formula; symmetry; case; functional; result; measured
TaSiAs; P4/nmm, tetragonal; -; r2SCAN meta-GGA; formation energy -0.55 eV per atom; -
Sc4Pd3Ga; R-3m, rhombohedral; neutral scandium monovacancy (V_Sc), site 6c at 0 0 0.37, Sc-rich; r2SCAN meta-GGA; "unrelaxed formation energy 2.62 eV; change of net moment 0.0 μB"; -
high-pressure clinoenstatite (MgSiO3); C2/c; -; r2SCAN meta-GGA; formation energy -3.06 eV per atom; MgSiO3 (enstatite, Pbca): formation enthalpy -1545 kJ/mol (298 K)
hafnium silicon selenide; P4/nmm, tetragonal; neutral hafnium monovacancy (V_Hf), Hf-rich; r2SCAN meta-GGA; formation energy 4.29 eV; -